Simulation summary

Formula; Space group; Functional; Energy of formation [eV per atom]
TaNbSn; P3112, #151; DFT-r2SCAN; -0.1
PbSnS2; Pmc21, #26; rev-vdW-DF2; -0.6
Sr3Hg6Cd5Te2; R-3m, #166; r2SCAN+rVV10; -0.6
Yb3Mg; Pm-3m, #221; r2SCAN+rVV10; 0.0